Task: estimate the HSE06 on r2SCAN geometries result for an O atom (bonded to 1 Ga and 3 Zn; 3.30 Å from the defect) at an O vacancy (charge 0; the missing O was bonded to 1 Ga and 2 Zn; nearest metals Ga at 1.5 Å, Zn at 1.5 Å, Zn at 2.2 Å, Ga at 3.2 Å and Ga at 3.6 Å) in InGaZnO4 in the amorphous phase (remark: such values missed their lab check; a learned potential made the glass).
Answer: ¹⁷O quadrupolar coupling constant C_Q -3.34 MHz